| formula | case | method | remark | result |
|---|---|---|---|---|
| bare (0001) surface of α-Al$_{2}$O$_{3}$ | Cl atom (in Cl2OW; bonded to W, and to Al of the surface) of reacted WOCl4 (split into Cl2OW (on Al and O) and 2 × Cl (on Al)), surface coverage 0.73 nm⁻² | r2SCAN+rVV10 | other products may be lower | bond length Cl-W 2.57 Å; bond length Cl-Al (to the surface) 2.19 Å; height above the adsorbate-free surface's top heavy atom 2.6 Å |
| bare TiN (100) substrate | Cl atom (bonded to W) of intact adsorbed WOCl4, surface coverage 0.86 nm⁻² | r2SCAN+rVV10 | - | bond length Cl-W 2.35 Å; height above the adsorbate-free surface's top heavy atom 4.5 Å |
| bare Mo(110) | Cl atom (bonded to W, and to 3 Mo of the surface; one of 2 alike) of intact adsorbed WCl5, coverage 0.89 per nm² | r2SCAN+rVV10 | at best metastable, as a reacted form is lower | bond length Cl-W 2.54 Å; shortest bond length Cl-Mo (to the surface) 2.52 Å; longest bond length Cl-Mo (to the surface) 2.86 Å; height above the adsorbate-free surface's top heavy atom 2.1 Å |